ScHf₃O₂S₂ [#156], at the lattice parameters of ScHf₃C₂S₂ by PBEsol -> density of states within about 0.2 eV of the Fermi level 0.712 states/eV per atom
Zr₂MoPd [#123], at the lattice parameters of Ti₂MoPd by PBEsol -> density of states within about 0.2 eV of the Fermi level 0.515 states/eV per atom, mean Fermi velocity 3.550 10⁵ m/s
NiCu [#187], at the lattice parameters of PdCu by LDA -> density of states within about 0.2 eV of the Fermi level 1.347 states/eV per atom, mean Fermi velocity 2.280 10⁵ m/s, spin polarisation near the Fermi level -36.26 %, largest spin moment on one atom 0.207 μB
3R-NbSe₂ by HSE06+D3(BJ) -> density of states within about 0.2 eV of the Fermi level 0.677 states/eV per atom, mean Fermi velocity 3.351 10⁵ m/s
Ca₂AuCu [#38] by HSEsol+SOC -> density of states within about 0.2 eV of the Fermi level 0.439 states/eV per atom, mean Fermi velocity 5.882 10⁵ m/s
NbNi₄Ga [#12], (010) in-plane biaxial strain of -1% by PBEsol -> density of states within about 0.2 eV of the Fermi level 0.611 states/eV per atom, energy relative to the unstrained cell 1.249 meV/atom, mean in-plane stress, positive in tension -1.879 GPa
Y₂IrCuC [#123] by PBEsol -> density of states within about 0.2 eV of the Fermi level 0.311 states/eV per atom, shear modulus (Hill average) 63.55 GPa, Young's modulus (Hill average) 163.3 GPa, elastic constant C11 225.3 GPa, elastic constant C12 33.34 GPa, elastic constant C13 54.41 GPa
Ca₂Co₃Cu [#166], at the lattice parameters of Ca₂Co₃Au by HSE06 -> density of states within about 0.2 eV of the Fermi level 0.274 states/eV per atom, spin polarisation near the Fermi level 4.71 %, largest spin moment on one atom 1.934 μB